Relaxed structures from a DFT study of the gas-phase abstraction Ta((CH3)3CN)(N(CH3)2)3 + OH → Ta(CH3C(CH2)(CH3)N)(N(CH3)2)3 + H2O

They can include metastable forms and fragments. Learned potentials proposed many of the starting structures.

The reactants' complex (10 C, 28 H, 4 N, 1 O and 1 Ta atoms, doublet), relaxed in ωB97X-D3(BJ):
44
pbc="F F F"
Ta 0.665 -0.126 0.431
C -0.399 2.789 -1.801
H 0.603 3.079 -1.449
H -0.68 3.442 -2.644
H -1.11 2.962 -0.978
C -0.407 1.309 -2.213
C 0.603 1.086 -3.35
H 0.582 0.037 -3.683
H 1.622 1.318 -3.005
H 0.37 1.727 -4.216
C -1.812 0.902 -2.687
H -2.552 1.066 -1.888
H -2.122 1.488 -3.568
H -1.828 -0.166 -2.953
N -0.039 0.499 -1.079
C 2.883 -2.121 0.736
H 2.753 -1.698 1.746
H 3.96 -2.038 0.486
H 2.642 -3.201 0.793
N 2.052 -1.431 -0.232
C 2.241 -1.955 -1.567
H 3.296 -1.857 -1.897
H 1.982 -3.032 -1.623
H 1.606 -1.413 -2.278
C -0.374 -1.99 2.525
H -1.125 -1.729 3.301
H 0.604 -1.627 2.887
H -0.317 -3.095 2.48
N -0.696 -1.412 1.241
C -1.983 -1.82 0.737
H -2.04 -2.921 0.62
H -2.167 -1.363 -0.244
H -2.808 -1.526 1.421
C -2.024 1.425 1.478
H -2.704 0.876 2.157
H -2.237 2.503 1.602
H -2.229 1.132 0.442
N -0.646 1.165 1.805
C -0.329 1.427 3.185
H -0.86 0.708 3.839
H -0.669 2.438 3.473
H 0.754 1.344 3.338
O 2.012 0.923 1.463
H 2.926 0.875 1.168
